{"compound": "W", "space_group": "Pm3̄n", "system": "interstitial Cr diffusion", "method": "r²SCAN", "Bader charge of Cr in the lowest-energy configuration [e]": -0.08, "magnetic moment of Cr in the lowest-energy state [Bohr magnetons]": 0, "defect-induced volume change upon relaxation, lowest-energy state [Å3]": 16.4, "d_min(Cr-W) in the lowest-energy configuration [Å]": 2.24}
{"compound": "the reaction MoOCl3* → MoOCl2* + Cl* on Mo(110) precovered with 10.7 O per nm²", "system": "1.12 nm² cell", "method": "harmonic transition-state theory on RPBE//rev-vdW-DF2", "remark": "the layer rearranges into a higher form than its reference, and a lower one may exist; an adsorbed state may be short-lived; it may split as it lands; a ligand has nearly left the adsorbed molecule; the layer has a lower arrangement that the search missed; may be too fast, as any rise to the separated fragments isn't counted", "decadic logarithm of the forward rate coefficient in s⁻¹ at 200 °C": 10.9, "decadic logarithm of the forward rate coefficient in s⁻¹ at 300 °C": 11.2, "decadic logarithm of the forward rate coefficient in s⁻¹ at 400 °C": 11.5}
{"compound": "diffusion of the pair of substitutional Mo and a vacancy on Si sites along the Σ11 (113)[1-10] symmetric tilt grain boundary in fluorite NiSi2", "method": "RPBE", "remark": "not checked against measurements; not relaxed in its magnetic state", "lowest activation energy for migration along the boundary minus that in the bulk [eV]": -0.62, "migration barrier in the easiest direction minus the bulk's, plus the segregation energy [eV]": -1.00}
{"compound": "Si-C bond scission of Si(OH)₃-CF₃ by water in aqueous solution (cluster model of an as-made or plasma-exposed low-k film)", "system": "3 additional explicit water molecules, pure water, associative mechanism", "method": "ωB97M-V/SMD//B3LYP-D4", "remark": "this method missed its lab check", "G(reactant complex) − G(separated reactants) at 25 °C [kJ mol⁻¹]": 5.3, "Gibbs energy of activation Δ‡G for TS1 measured from the isolated reactants (formation of the Si-O bond, 25 °C) [kJ mol⁻¹]": 22.4, "relative Gibbs energy of the intermediate adduct (25 °C, separated reactants taken as zero) [kJ mol⁻¹]": 17.7, "TS2 free energy relative to the reactants at infinite separation (Si-C breaking, transfer of 2 H, T = 25 °C) [kJ mol⁻¹]": 91.7, "ΔG_PC relative to isolated reactants (T = 25 °C) [kJ mol⁻¹]": -103.1}
{"compound": "(101)-oriented α-cristobalite SiO₂ with a single-silanol surface concentration of 4.9 × 10¹⁴ cm⁻²", "system": "O atom (in C12H21O5Ti; bonded to 2 O) of the adsorbed product of the step O-Ti(C5Me5)(OMe)2* + O3 → O-Ti(OMe)2(C5Me5O3)* (earlier: Ti(C5Me5)(OMe)3 binds at O-H and loses OMe as MeOH), surface concentration Γ = 0.61 nm⁻²", "method": "r2SCAN ΔSCF on r2SCAN+rVV10 geometries", "remark": "its lab check passed, but had no case like this; the product may have lower forms; less sure, as electrons probably drifted into a level that the hole pulls down", "O 1s binding energy (referenced to the vacuum level of the adsorbate-free surface, calibrated to one measured line) [eV]": 540.15, "binding energy offset of the oxygen 1s photoemission peak from the substrate's own peak [eV]": 2.18, "final-state component of the O 1s CLS (referenced to the substrate line) [eV]": -0.70}
{"compound": "AuAl₂", "space_group": "Fm3̄m", "system": "La in solid solution, rich limits from the elemental reference phases or the onset of spontaneous vacancy formation, neglecting secondary compound phases", "method": "PBEsol on r2SCAN geometries", "remark": "the same calculation in r2SCAN missed its lab check; this route is in doubt", "Q (V_Al mechanism, equilibrium, Au-rich, from the most stable site) [eV]": 0.70, "activation energy for Al-vacancy-mediated diffusion at equilibrium under Al-rich conditions, referenced to the most stable site [eV]": 1.38}
{"compound": "ZnO:Bi (P63mc, [Bi] = 1.2×10²¹ cm⁻³, 2.78% of Zn sites)", "system": "neutral dopants in a periodic supercell, undoped r2SCAN lattice parameters, without SOC", "method": "HSE06 on r2SCAN geometries", "remark": "this method missed its lab check", "calculated bandgap shift upon doping, measured between the host-like band edges [eV]": 0.235}
{"compound": "Ge-O bond cleavage of cluster Ge(OH)₃-OGe(OH)₃ (modelling GeO₂) by aqueous oxalic acid", "system": "1 M etchant, 3 more waters treated explicitly, associative channel", "method": "LC-ωPBE-D3(BJ)/SMD//B3LYP-D4", "remark": "this method missed its lab check", "free energy of the H-transfer transition state TS4 relative to the isolated reactants at 25 °C [kJ mol⁻¹]": 20.0, "Gibbs free energy of the fourth intermediate (adduct) relative to the separated reactants at 25 °C [kJ mol⁻¹]": 15.6, "ΔG(TS5) vs. separated reactants (2 H transfers, 25 °C) [kJ mol⁻¹]": 28.1, "Gibbs free energy at 25 °C of adduct intermediate Int5 referenced to the infinitely separated reactants [kJ mol⁻¹]": 21.9, "ΔG_PC relative to isolated reactants (T = 25 °C) [kJ mol⁻¹]": 14.3}
{"compound": "CaO", "space_group": "Fm3̄m", "system": "tensile loading in the [100] direction, uniaxial stress state", "method": "r²SCAN", "remark": "this method missed its lab check; in r2SCAN an instability sets in before the peak", "theoretical tensile strength, taken at the first true-stress peak [GPa]": 13.0, "ratio of theoretical strength to Young's modulus (σ_th/E)": 0.063}
{"compound": "the reaction CHCHCHC* + O* → CCHCHC* + OH* on Rh(100)", "method": "harmonic transition-state theory on rev-vdW-DF2", "remark": "this method missed its lab check on barriers", "log₁₀(k_1/s⁻¹), forward step, per site with θ = 1 for each adsorbed reactant, T = 200 °C": 4.7, "log₁₀(k_1/s⁻¹), forward step, per site with θ = 1 for each adsorbed reactant, T = 300 °C": 6.1, "log₁₀(k_1/s⁻¹), forward step, per site with θ = 1 for each adsorbed reactant, T = 400 °C": 7.1, "log10 of the site-normalized backward rate constant in s⁻¹ at unit coverages, 300 °C": 2.4}
{"compound": "(100) HfF₄ surface", "system": "reaction Hf* + 4 F* + 3 NH3(g) → Hf vacancy + HfF(NH2)3(g) + 3 HF(g) at a top Hf atom (originally bonded to 6 F), 1.52 nm² slab cell", "method": "HSE06-D3(BJ)//r2SCAN+rVV10", "remark": "r2SCAN+rVV10 missed its lab check on which materials etch", "energy change of the overall reaction per etched atom [eV]": 6.67}
{"compound": "Zn2SnO4", "space_group": "P4122", "system": "As on O's site, on the 8d site with 3 Zn + 1 Sn neighbours at a mean 2.04 Å", "method": "DD-RSH-CAM", "remark": "a lower state may be missing; the host's gap may be too wide; this method missed its lab check", "(+1/0) CTL above the VBM [eV]": 3.36, "(+1/0) CTL below the CBM [eV]": 1.42, "(0/−1) CTL above the VBM [eV]": 3.98, "(0/−1) CTL below the CBM [eV]": 0.80}
{"compound": "rutile (TiO₂)", "system": "point defect Pd_Ti, charge -1, spin 1/2, about D2h symmetry, nucleus: Ti with 6 O at 1.88 to 2.01 Å, 2.91 Å from the atom with the most spin, mean of 2 alike", "method": "PBEsol on HSE06 geometries", "remark": "hardly checked against measurements for such a metal", "isotropic part of the ⁴⁷Ti hyperfine tensor [MHz]": 1.29, "A_dip(⁴⁷Ti) (A∥ = A_iso + 2A_dip) [MHz]": 0.42}
{"compound": "Ti migration along the Σ5 (310)[001] symmetric tilt grain boundary in fcc Al", "method": "RPBE", "remark": "the same calculation in r2SCAN missed its lab check", "vacancy-mediated migration barrier of substitutional Ti on Al sites along [001], as an Ti–vacancy pair [eV]": 1.02, "E_m(Ti_i) along [001], interstitial or interstitialcy [eV]": 0.96, "E_m(Ti_i) along [13̄0], interstitial or interstitialcy [eV]": 1.31}
{"compound": "monoclinic HfO₂", "space_group": "P2₁/c", "system": "La_Hf–Zr_Hf complex, charge 0, spin 1/2, about C1 symmetry, nucleus: Hf with 7 O at 2.02 to 2.46 Å, 2.04 Å from the atom with the most spin", "method": "PBEsol on HSE06 geometries", "N↑ − N↓ in the atom's Voronoi cell [electrons]": -0.009}
{"compound": "Si₃₀C₁₀O₅₅H₃₀ supercell representing OSG (SiCOH) with 1 terminal methyl per 3 Si", "system": "reaction Si-O + H2S → Si-SH + H-O of one molecule with one Si-O bond, a single typical 1.62 Å bond between the attacked Si (bound to 4 O) and the leaving O (bound to 2 Si, bond angle 137°)", "method": "rev-vdW-DF2 on r2SCAN+rVV10 geometries", "remark": "barely checked against measurements; the glass is a bond-switching model; probably about 0.2 eV too low, to judge by coupled cluster on molecules; the attacked bond doesn't fully break", "TS energy (relative to the isolated molecule and bare glass) [eV]": 1.78, "ΔE‡ relative to the molecule's lowest minimum beside the bond [eV]": 1.78}
{"compound": "clean Cu(110)", "system": "ordered monolayer of the thiol C6H6S (R-SH → RS* + ½ H2, R = phenyl), molecular coverage 3.72 nm⁻², 1 per periodic cell", "method": "rev-vdW-DF2", "remark": "this kind of calculation missed its lab check; without the metal adatoms that real thiolates bind; such changes were mostly too negative; a thicker slab binds a little more weakly", "ΔΦ [eV]": -0.59}
{"compound": "a-In–Ga–Zn–O with cation ratio In:Ga:Zn = 5:1:3", "system": "In atom (bonded to 6 O; 3.36 Å from the defect) at an O vacancy (charge +2; the missing O was bonded to 1 In, 1 Ga and 1 Zn; nearest metals Ga at 1.8 Å, Zn at 2.1 Å, In at 2.4 Å, Zn at 3.3 Å and In at 3.4 Å)", "method": "r²SCAN", "remark": "such values missed their lab check, which had only other elements; a learned potential made the glass", "nuclear quadrupole interaction constant C_Q(¹¹⁵In) [MHz]": 209, "asymmetry parameter η of the electric field gradient tensor": 0.56}
{"compound": "4H-SiC", "system": "Al_Si–O_C complex, 4H polytype, charge 0, spin 1/2, on the hexagonal site of C and the quasi-cubic site of Si, about C1 symmetry, nucleus: O with 2 Si at 1.77 to 1.78 Å and 1 Al at 1.94 Å, part of the defect, 2.58 Å from the atom with the most spin", "method": "DD-PBE0 on HSE06 geometries", "isotropic ¹⁷O hyperfine constant A_iso [MHz]": -167, "uniaxial hyperfine constant b of the oxygen-17 nucleus (A∥ = a + 2b) [MHz]": -8.74, "¹⁷O quadrupole coupling constant [MHz]": 4.70, "N↑ − N↓ in the atom's Voronoi cell [electrons]": 0.102}
{"compound": "HBr adsorbed on amorphous Ta2O5 with 4.7 OH per nm²", "system": "coverage 0.79 per nm², intact", "method": "rev-vdW-DF2//r2SCAN+rVV10", "remark": "not checked against measurements; one small patch, and a learned potential made the glass; the surface is metastable, as it has a lower form; at best metastable, as a reacted form is lower in r2SCAN+rVV10", "adsorbate binding energy E_b (more negative = stronger binding) [eV]": -0.43}
{"compound": "hydroxyl-covered α-Al₂O₃(0001) surface bearing 15.3 bridging OH groups nm⁻²", "system": "reaction O-H* + VO(OiPr)3 → O-VO(OiPr)2* + iPrOH (first ligand exchange), in-plane supercell area 1.37 nm²", "method": "transition-state theory on r2SCAN+rVV10", "remark": "this method missed its lab check on barriers", "log₁₀ of the first-order rate constant for reaction from the adsorbed state, in s⁻¹, at 100 °C": -0.5, "log₁₀ of the first-order rate constant for reaction from the adsorbed state, in s⁻¹, at 200 °C": 2.2, "log₁₀ of the first-order rate constant for reaction from the adsorbed state, in s⁻¹, at 300 °C": 3.9, "log₁₀ of the first-order rate constant for reaction from the adsorbed state, in s⁻¹, at 400 °C": 5.2}
{"compound": "Si:In (Fd-3m, [In] = 3.9×10²⁰ cm⁻³, 0.781% of Si sites)", "system": "neutral dopants in a periodic supercell, undoped r2SCAN lattice parameters, without SOC", "method": "TASK on r2SCAN geometries", "remark": "not checked against measurements", "Fermi level position below the valence band maximum of the undoped host at the same hole concentration with a jellium background [eV]": 0.187}
{"compound": "Os-substituted 2H-MoS₂ (P63/mmc, 4.17% of Mo replaced, N_Os = 7.7×10²⁰ cm⁻³)", "system": "bulk layered crystal, periodic array of neutral dopants, at the undoped r2SCAN+rVV10 lattice, site symmetry mm2", "method": "r2SCAN+rVV10", "remark": "not checked against measurements", "fractional change in the c lattice constant if the supercell were relaxed [%]": -0.089, "lattice strain perpendicular to the c axis upon cell relaxation [%]": 0.094, "linear lattice strain per unit dopant concentration [Å3]": 0.43, "calculated strain-induced band-gap shift (dopant lattice strain only) [eV]": -0.006}
{"compound": "polar orthorhombic HfO₂ (space group Pca2_1) with 3.12% of the cations replaced by Mg and 3.12% by Mo", "system": "zero stress, single Hf₃₀MgMoO₆₄ SQS cell, homogeneous polarization switching with polar and spacer layers interchanged", "method": "r²SCAN", "remark": "the same calculation in r2SCAN+rVV10 missed its lab check; another path to the same state is lower; real films switch at far lower fields", "intrinsic coercive field from max. dE/dP along the path, forward switching [MV/cm]": 17.9, "ideal coercive field from the steepest point of the switching energy profile, backward [MV/cm]": 17.6}
{"compound": "amorphous In-Ga-Zn oxide (In:Ga:Zn = 2:3:1)", "system": "O atom (bonded to 3 In and 1 Zn; to 2 In and 1 Zn without the defect; 3.17 Å from the defect) at an O vacancy holding one H (charge -1; as H on metal; the missing O was bonded to 1 In, 2 Ga and 1 Zn; nearest metals Ga at 1.6 Å, Ga at 1.8 Å, Zn at 2.5 Å, In at 2.8 Å and Ga at 3.3 Å)", "method": "LAK on r2SCAN geometries", "remark": "such values missed their lab check; a learned potential made the glass; metals trap two of the electrons, and in HSE06 such forms are almost never as stable as charge +1", "¹⁷O NMR quadrupolar coupling parameter C_Q [MHz]": 2.55}
{"compound": "amorphous phase of Nb₂O₅", "system": "reaction Nb-O + H2S → Nb-SH + H-O of one molecule with one Nb-O bond, a single 1.83 Å bond, picked for its low product energy, between the attacked Nb (bound to 5 O) and the leaving O (bound to 2 Nb, bond angle 109°)", "method": "r2SCAN on r2SCAN+rVV10 geometries", "remark": "the same calculation in r2SCAN+rVV10 missed its lab check on reaction energies; a learned potential made the glass; other bonds change too; the search is unsure in glasses with a metal; the attacked bond doesn't fully break", "energy change on reaction, starting from the free gas and the gas-free glass (negative when favoured) [eV]": -0.26}
{"compound": "clean Au(111)", "system": "Mo atom (in ClMoO2; bonded to 2 O and Cl, and to 3 Au of the surface) of the adsorbed product of the step MoO2Cl2 → MoO2Cl* + Cl*, surface concentration Γ = 0.86 nm⁻²", "method": "RPBE ΔSCF on r2SCAN+rVV10 geometries", "remark": "its lab check passed, but had no case like this; the real surface's full reconstruction is left out; its calibration, in a metal, may not carry over; the product may have lower forms; less sure for a transition metal in a compound", "Mo 3d5/2 core-level binding energy relative to E_F (calibrated against one experimental peak) [eV]": 229.75}
{"compound": "short-circuited MoSi₂(110)/wurtzite AlN(0001)/MoSi₂(110) capacitor", "system": "8 cation planes thick, tetragonal MoSi2 strained to fit the film, abrupt single-domain model, polarized from bottom to top, with one N vacancy in the outermost layer at the top interface, one per 75 Å², neutral cell, planes counted from the interface that the polarization points away from", "method": "r2SCAN+rVV10", "remark": "not checked against measurements; an electrode reconstructed", "out-of-plane polar cation–anion displacement in cation layer 7 [Å]": 0.59, "out-of-plane polar cation–anion displacement in cation layer 8 [Å]": 0.65}
{"compound": "W₂N", "space_group": "I4₁/amd", "system": "point defect Sc_W", "method": "RPBE on r2SCAN geometries", "remark": "not checked against measurements; the host's order may not be its lowest", "dissolution energy of Sc with elemental bulk Sc and W as reference states [eV]": -2.56}
{"compound": "MoP", "space_group": "P6̄m2", "system": "freestanding 1.13 nm thick membrane with (112̄0) surface orientation, made, thickness: 7 atomic layers, adsorbate: Cl (ordered, top side only), coverage: 5.6 atoms/nm²", "method": "r²SCAN", "remark": "magnetic here, unlike the bulk, perhaps spuriously", "Cl height above the topmost atom of the film [Å]": 1.55, "d_min(Cl_ads–Mo) [Å]": 2.47}
{"compound": "Si0.5Ge0.5(100)-(2×1), with one H on each dimer atom", "system": "recoil ejection of Ge from the surface, kick along the outward normal to the Ge atom, which has 3 Ge-Ge and 1 Ge-Si bonds to the surface and lies 2.66 Å below the highest atom, 1.22 nm² cell at 0 K, one trajectory after a recoil of 11.21 eV", "method": "r2SCAN molecular dynamics", "out-of-plane kinetic energy of the germanium atom at 87.49 fs [eV]": 3.54, "out-of-plane kinetic energy of the germanium atom at 102.89 fs [eV]": 2.75, "out-of-plane kinetic energy of the germanium atom at 124.89 fs [eV]": 1.90, "out-of-plane kinetic energy of the germanium atom at 149.09 fs [eV]": 1.25, "out-of-plane kinetic energy of the germanium atom at 177.69 fs [eV]": 0.81, "out-of-plane kinetic energy of the germanium atom at 217.29 fs [eV]": 0.52}
{"compound": "gaseous Mo(N(CH3)2)3(NH2)", "method": "ωB97X-D3(BJ)", "dipole moment [D]": 0.26}